DFT results

[PBEsol ΔSCF on r2SCAN+rVV10 geometries] clean Pd(111), surface Pd atom (bonded to H and 9 Pd, and to Si of the adsorbate; 0.1 Å above the adsorbate-free surface's top heavy atom) beside reacted SiH2I2 (split into SiH (on Pd), H (on Pd) and 2 × I (on Pd)), coverage = 0.95/nm2 (remark: its lab check passed, but had no case like this; other products may be lower): Pd 3d5/2 BE (vs. EF, one-point calibration to experiment) = 335.92 eV, binding energy offset of the palladium 3d5/2 photoemission peak from the substrate's own peak = 0.83 eV